## sodium peroxide [P63/mmc], neutral vacancy on the Na sublattice (site 2 of 2), 32-atom host supercell
LDA+U results
total spin magnetic moment of the cell: 1 Bohr magnetons
largest local magnetic moment (spin contribution): 0.112 Bohr magnetons

## TiHf3Se8 [P-3m1], neutral vacancy on the Se sublattice (site 3 of 4), relative to the pure elements, supercell of 36 atoms
PET-OMAD-S+D3(BJ) (machine-learned potential) results
defect formation energy: 2.36 eV

## Zn4SeSTe2 [I-4]
PBEsol results
average electron effective mass: 0.10 m_e

## Cu2NiLa [P63/mmc]
HSE06 results
electronic density of states near the Fermi level (within about 0.4 eV): 0.511 states/eV per atom